{"formula": "Al4AsN3", "sg": "P3m1", "xc": "DFT-PBEsol", "atomic volume [Å3/atom]": 13.1}
{"formula": "hexagonal Te2Se", "sg": "P63mc", "case": "under 6 GPa pressure", "xc": "BEEF-vdW", "remark": "without LO-TO splitting", "highest-frequency Γ mode without LO–TO splitting [1/cm]": 208}
{"formula": "NaK3TiS4", "sg": "P-43m", "case": "on the lattice of NaAg3TiS4", "xc": "DFT-PBEsol", "remark": "without LO-TO splitting", "highest-frequency Γ mode without LO–TO splitting [1/cm]": 472}
{"formula": "tetragonal FeRh2In", "sg": "P4/mmm", "case": "uniaxial strain ∥ [100]: -3%", "xc": "hybrid DFT (HSE06)", "atomic volume [Å3/atom]": 14.8}
{"formula": "GaAl5N5P", "sg": "P3m1", "xc": "MACE-MPA-0 (machine-learned potential)", "Hill shear modulus [GPa]": 77.27, "Young's modulus (Voigt–Reuss–Hill average) [GPa]": 197.8, "elastic tensor component C11 [GPa]": 257.6, "elastic tensor component C12 [GPa]": 99.14, "elastic tensor component C13 [GPa]": 93.08, "elastic tensor component C33 [GPa]": 263.5}
{"formula": "cubic Ca2TiSnO6", "sg": "Fm-3m", "xc": "rigid-ion Morse (force field)", "Hill shear modulus [GPa]": 95.76, "Young's modulus (Voigt–Reuss–Hill average) [GPa]": 241.4, "elastic tensor component C11 [GPa]": 296.1, "elastic tensor component C12 [GPa]": 104.1, "elastic tensor component C44 [GPa]": 95.57, "maximum zone-centre vibrational frequency of the computational cell [1/cm]": 946.0}
{"formula": "Na4H2O2BrCl", "sg": "Pm", "xc": "r2SCAN+D3(BJ)-ATM", "remark": "doubtful: it includes the strain energy of another functional's geometry", "formation energy per atom [eV atom⁻¹]": -1.70}
{"formula": "zinc-blende AlP", "case": "uniaxial strain ∥ [110]: +2%", "xc": "PET-OMAD-S (machine-learned potential)", "energy relative to the unstrained structure [meV atom⁻¹]": 2.739, "uniaxial stress (+ tensile, − compressive) [GPa]": 2.177}
{"formula": "cubic Hf4GeC3", "sg": "Pm-3m", "xc": "DFT (r2SCAN)", "incompressibility [GPa]": 202}
{"formula": "trigonal Cd5ZnTe6", "sg": "P3m1", "xc": "DFT (r2SCAN)", "atomic volume [Å3/atom]": 34.1}
{"formula": "Cd2HfZn3", "sg": "P4/mmm", "case": "on the lattice of Mg2HfZn3", "xc": "PET-OMAD-S (machine-learned potential)", "remark": "without LO-TO splitting", "highest-frequency Γ mode without LO–TO splitting [1/cm]": 169}
{"formula": "tetragonal Cu2IrZn", "sg": "P4/mmm", "xc": "SevenNet-0 (machine-learned potential)", "atomic volume [Å3/atom]": 13.0}